First-principles data

## (010)-oriented La3In2Ga2 surface (C2/m, No. 12), film thickness 10.4 Å
HSE12 results
work function: 3.1 eV

## (100)-oriented SrPd2Ge2 surface (I4/mmm, No. 139), film thickness 8.7 Å
r2SCAN+rVV10 results
work function: 3.9 eV

## (010)-oriented Y2Ni2Sn surface (Immm, No. 71), film thickness 11.1 Å
v2-sregTM results
work function: 3.9 eV

## Sr2PdAg, (110) film, about 13 Å thick, with Au for the outermost Ag
DFT (LDA) results
work function: 1.9 eV

## (001)-oriented Co2Cu2Al surface (I4/mmm, No. 139), film thickness 21.3 Å
DFT (LDA) results
work function: 4.9 eV

## TaMoS2Te2 (Pm, No. 6), atomically thin sheet, 3 monolayers
hybrid DFT (HSE06) results
remark: doubtful
work function: 5.0 eV

## Nb4CrSi3, (101) film, about 9 Å thick, with Hf for the outermost Nb
DFT (PBEsol) results
work function: 3.9 eV

## (110)-oriented RhCu5 surface (P4/mmm, No. 123), film thickness 11.0 Å
hybrid DFT (HSE06) results
work function: 4.6 eV

## (100)-oriented NbRh surface (Pmma, No. 51), film thickness 13.6 Å
DFT (LDA) results
work function: 4.5 eV

## (010)-oriented NiTi surface (Pnma, No. 62), film thickness 8.1 Å
DFT (PBEsol) results
work function: 4.4 eV

## Mo2Al (P-3m1), (10-11) surface, 8.8 Å film
DFT (r2SCAN) results
work function: 3.9 eV

## (010)-oriented Sr3In4Al2 surface (C2/m, No. 12), film thickness 7.3 Å
r2SCAN+D3(BJ)-ATM results
work function: 3.6 eV